Calculated properties

mTASK gives YScInN3 (Imm2) (-1% biaxial strain in the (001) plane) a theoretical band-gap energy of 2.2 eV.
HSE gives SnCeMg (I4/mmm, #139) (+3% biaxial strain in the (100) plane) a theoretical band-gap energy of 0.0 eV.
r2SCAN+SOC gives τ-AlMn (+0.5% uniaxial strain along [100]) a theoretical band-gap energy of 0.0 eV.
HSEsol predicts that BaCdIn3 (I4mm) has a theoretical band-gap energy of 0.0 eV.